Calculated properties

When an inhibitor layer of pinacolborane (bound by HBpin → BC6H12O2* + ½ H2) on clean Mo(110) surface (1.54 nm² periodic slab model) is calculated with RPBE//r2SCAN+rVV10 (remark: r2SCAN+rVV10 missed its lab check on layers' densities and losses), the reaction energy per added molecule (from 0 to 0.7 per nm²) is 0.01 eV.

We ran rev-vdW-DF2//r2SCAN+rVV10 on the reaction [C2H5O]* + Hf(NEtMe)4 → NEtMe* + [C2H5O]Hf(NEtMe)3 (Hf(NEtMe)4 = tetrakis(ethylmethylamido)hafnium) at a full inhibitor layer of ethanol (bound by EtOH + OH* → C2H5O* + H2O; 5.9 per nm²), less one molecule per cell, on non-crystalline HfO2 with 6.7 surface OH groups per square nanometer (1.19 nm² periodic slab model) (remark: not checked against measurements; one patch of a glass that a learned potential made) and found that its reaction energy (from the separated reactants to the adsorbed products) is -0.34 eV.

When the reaction C2H5S2* → C2H4 + HS* + S* at a full inhibitor layer of 1,2-ethanedithiol (bound by ethanedithiol → C2H5S2* + ½ H2; 3.4 per nm²) on bare TiN(100) (1.78 nm² cell) is calculated with optB88-vdW//r2SCAN+rVV10 (remark: r2SCAN+rVV10 missed its lab check on layers' densities and losses; other bonds change too; the products may lie far above their lowest places; the reference surface relaxed to a lower form), the reaction energy (to the adsorbed products) is 0.37 eV.

We ran transition-state theory on HSE06-D3(BJ)//r2SCAN+rVV10 on the reaction Hf(NO3)4 → Hf(NO3)3* + NO3* on OH-terminated wz-CoO(0001), 5.7 bridge-bonded OH per nm², a model for cobalt's native oxide (cell footprint 1.40 nm², gas pressure set to 10 Pa) (remark: r2SCAN+rVV10 missed its lab check on sticking probabilities; a lower path may exist; includes a rearrangement of the surface; the adsorbed molecule has a nearly broken bond) and found that its Arrhenius activation energy of the reaction from the adsorbed state (250 °C) is 0.92 eV, its log10 of the rate constant of the reaction from the adsorbed state in s⁻¹ (250 °C) is 2.4 and its log10 of the forward rate per site in s⁻¹, ignoring the reverse reaction (250 °C) is 2.4.

When the reaction Ru(EtCp)2 → C14H17Ru* + H* (by C-H scission; Ru(EtCp)2 = bis(ethylcyclopentadienyl)ruthenium) at a full inhibitor layer of butyltrihydroxysilane (bound by Si(nBu)(OH)3 → SiC4H11O3* + ½ H2; 5.4 per nm²), less one molecule per cell, on clean Cu(111) surface (cell footprint 1.48 nm², gas pressure set to 10 Pa) is calculated with transition-state theory on optB88-vdW//r2SCAN+rVV10 (remark: not checked against measurements; a higher saddle may lie on the way; an unconfirmed saddle; the inhibitors move aside, over an unknown barrier; the reference layer relaxed to a lower form; with estimated vibrations), the Arrhenius activation energy of the reaction from the adsorbed state (250 °C) is 2.87 eV, the log10 of the rate constant of the reaction from the adsorbed state in s⁻¹ (250 °C) is -13.8, the log10 of the reverse rate constant in s⁻¹ (250 °C) is 11.4 and the log10 of the reaction probability per collision (250 °C) is -25.7.

When the reaction MoF6 → MoF5(Cl)* + F* (in which the surface's Si-Cl bond parts, with what it took from the surface in brackets) on β-Si3N4(0001) terminated with 6.0 Cl/nm² and 6.0 NH/nm² (cell footprint 1.50 nm², gas pressure set to 10 Pa) is calculated with transition-state theory on optB88-vdW//r2SCAN+rVV10 (remark: r2SCAN+rVV10 missed its lab check on sticking probabilities), the Arrhenius activation energy of the reaction from the adsorbed state (250 °C) is 1.72 eV, the log10 of the rate constant of the reaction from the adsorbed state in s⁻¹ (250 °C) is -5.7 and the log10 of the reaction probability per collision (250 °C) is -19.0.

When the reaction Mo(CO)2(NO)* + H2 → MoH(CO)2(NO)* + H* (with that H on an atom that held the fragment) on hydroxylated monoclinic ZrO2(-111), with 4.5 bridging OH per nm², carrying the product of O-H* + Mo(MeCp)(CO)2(NO) → O-Mo(CO)2(NO)* + MeCpH (cell footprint 1.33 nm², gas pressure set to 10 Pa) is calculated with transition-state theory on ωB97M-V//r2SCAN+rVV10 (remark: not checked against measurements; the product can fall back, so it assumes a further step that takes 1 s; the reference surface relaxed to a lower form), the log10 of the net rate per site in s⁻¹, ignoring competing reactions (150 °C) is -2.2, the log10 of the net rate per site in s⁻¹, ignoring competing reactions (250 °C) is -1.4, the log10 of the net rate per site in s⁻¹, ignoring competing reactions (350 °C) is -1.9 and the log10 of the net rate per site in s⁻¹, ignoring competing reactions (450 °C) is -3.0.

When bis(ethylbenzene)molybdenum adsorbed on dried amorphous SiO2 surface exposing strained Si sites (free OH density 1.4 nm⁻²) (cell footprint 1.45 nm², gas pressure set to 10 Pa) is calculated with transition-state theory on rev-vdW-DF2//r2SCAN+rVV10 (remark: not checked against measurements; one patch of a glass that a learned potential made; the slab has a lower form), the log10 of the equilibrium fractional coverage by the intact molecule, ignoring reactions (250 °C) is -7.2.

We ran transition-state theory on optB88-vdW//r2SCAN+rVV10 on tetraisopropoxohafnium adsorbed on a full inhibitor layer of (dimethylamino)trimethylsilane (bound by SiMe3(NMe2) → SiC5H14N* + ½ H2; 1.9 per nm²) on clean Ru(0001) surface (1.57 nm² periodic slab model) (remark: not checked against measurements; with estimated vibrations) and found that its Arrhenius activation energy of molecular desorption (250 °C) is 0.99 eV, its log10 of the rate constant of molecular desorption in s⁻¹ (150 °C) is 8.0, its log10 of the rate constant of molecular desorption in s⁻¹ (250 °C) is 10.3 and its log10 of the rate constant of molecular desorption in s⁻¹ (350 °C) is 11.8.

When the reaction [C4H9N]H* + HfCl4 → [C4H9N]HfCl3* + HCl at a full inhibitor layer of butylamine (bound by BuNH2 → C4H10N* + ½ H2; 6.1 per nm²), less one molecule per cell, on bare W(110) (1.48 nm² cell, gas at 10 Pa) is calculated with transition-state theory on r2SCAN+rVV10 (remark: not checked against measurements; from a constrained structure, not a true saddle; the top may be a constrained point on the way into the layer; with estimated vibrations), the log10 of the prefactor of the reaction from the adsorbed state in s⁻¹ (250 °C) is 11.6.

When the reaction Ru(EtCp)* + H2 → RuH* + EtCpH on amorphous Ta2O5 surface with an OH density of 4.7 nm⁻² and chemisorbed O-Ru(EtCp)* formed when Ru(EtCp)(dmpd) reacts at O-H* and releases Hdmpd (1.27 nm² periodic slab model) is calculated with HSE06-D3(BJ)//r2SCAN+rVV10 (remark: not checked against measurements; a bond of the adsorbed molecule is much longer than in the gas; from a constrained structure, not a true saddle; one patch of a glass that a learned potential made; the precursor's own reaction is doubtful; the slab has a lower form), the activation barrier (from the adsorbed state) is 0.83 eV.

We ran rev-vdW-DF2//r2SCAN+rVV10 on MoCl5 adsorbed on a full inhibitor layer of aniline (bound by aniline + OH* → C6H6N* + H2O; 3.3 per nm²) on (0001) facet of hexagonal La2O3 bearing 10.0 hydroxyl (OH) groups per square nanometer (1.20 nm² periodic slab model) (remark: not checked against measurements; the adsorbed precursor is ionized, so this holds only at about one per cell; the slab has a lower form; the surface has many forms, and lower ones may exist) and found that its molecular adsorption energy (negative if bound) is -0.82 eV.

When the reaction [C2H5O]* + MoCl5 → Cl* + [C2H5O]MoCl4* at a full inhibitor layer of ethanol (bound by EtOH → C2H5O* + H*; 5.1 per nm²), less one molecule per cell, on clean C54-TiSi2(001) (cell footprint 1.57 nm², gas pressure set to 10 Pa) is calculated with transition-state theory on rev-vdW-DF2//r2SCAN+rVV10 (remark: not checked against measurements; from a constrained structure, not a true saddle; the product can fall back, so it assumes a further step that takes 1 s; the slab has a lower form; with estimated vibrations), the log10 of the net rate per site in s⁻¹, ignoring competing reactions (250 °C) is -5.2, the log10 of the net rate per site in s⁻¹, ignoring competing reactions (400 °C) is -4.0 and the log10 of the net rate per site in s⁻¹, ignoring competing reactions (550 °C) is -5.6.

When MoO2Cl2 adsorbed on a full inhibitor layer of acetic acid (bound by AcOH + OH* → C2H3O2* + H2O; 4.1 per nm²) on amorphous MoO3 with 4.1 OH per nm² (a model of molybdenum's native oxide) (1.46 nm² cell, gas at 10 Pa) is calculated with transition-state theory on ωB97M-V//r2SCAN+rVV10 (remark: not checked against measurements; a structure isn't fully relaxed; one patch of a glass that a learned potential made; the reference layer relaxed to a lower form; with estimated vibrations), the log10 of the equilibrium fractional coverage by the intact molecule, ignoring reactions (400 °C) is -8.5.